Compound; Case; Method; Remark; Result
monolayer of NbOBr2 isostructural with NbOI2; at +2% strain along the metal-oxygen chain axis with the other axis held, uniform polarization reversal at fixed lattice, at the transition state; r2SCAN+rVV10; not checked against measurements; "d_min(Nb–O) for Nb with CN = 6 1.80 Å; max. Nb-O distance (Nb CN = 6) 2.15 Å; d_min(Nb–Br) for Nb with CN = 6 2.58 Å; max. Nb-Br distance (Nb CN = 6) 2.68 Å"
single-layer NbOI2 with the NbOI2 structure; -2% strain on the halogen-bridged axis, other lattice vector held, relaxed from a polar initial guess; r2SCAN+rVV10; not checked against measurements; "d_min(Nb–O) for Nb with CN = 6 1.84 Å; max. Nb-O distance (Nb CN = 6) 2.06 Å; d_min(Nb–I) for Nb with CN = 6 2.78 Å; max. Nb-I distance (Nb CN = 6) 2.88 Å"